Calculations on the S–S complex (S_{O}–S_{O}) in baddeleyite-type hafnium(IV) oxide (charge -1, spin 1/2, on the O site with 3 Hf at a mean 2.08 Å and the O site with 3 Hf at a mean 2.08 Å, about C1 symmetry, nucleus: Hf with 5 O at 2.08 to 2.38 Å and 2 S at 2.41 to 2.45 Å, with the most spin) with r²SCAN on HSE06 geometries (remark: hardly checked against measurements for such a metal; the orbital term is left out, and may be large; the isotropic part lacks core polarization) yield an A_iso(¹⁷⁷Hf) of 39.1 MHz and an axial part (A∥ − A_iso)/2 of the ¹⁷⁷Hf hyperfine tensor of 7.47 MHz.